Computed values

Mn on In's site in zinc-blende InP [F-43m] (charge -1, spin 5/2, about Td symmetry, nucleus: P with 1 Mn at 2.48 Å and 3 In at 2.54 Å, 2.48 Å from the atom with the most spin, mean of 4 alike) was studied in PBEsol on HSE06 geometries (remark: the isotropic part lacks core polarization; in a test radical the isotropic part was over 25% off the all-electron value), where its isotropic hfcc a(³¹P) equals 8.70 MHz and its axial hyperfine parameter b of phosphorus-31 (with A∥ = a + 2b) equals 0.93 MHz.
Within PBEsol on HSE06 geometries, the Si-vacancy pair (Si_{Ga}–V_{Ga}) in zinc-blende GaP [F-43m, no. 216] (charge +1, spin 3/2, about Cs symmetry, nucleus: P with 4 Ga at 2.36 to 2.37 Å, 3.79 Å from the atom with the most spin, mean of 2 alike) (remark: the ground state is unsure; not a gapped ground state in this method; the isotropic part lacks core polarization; in a test radical the isotropic part was over 25% off the all-electron value) is found to have an isotropic hfcc a(³¹P) of 10.6 MHz and an axial hyperfine parameter b of phosphorus-31 (with A∥ = a + 2b) of 6.58 MHz.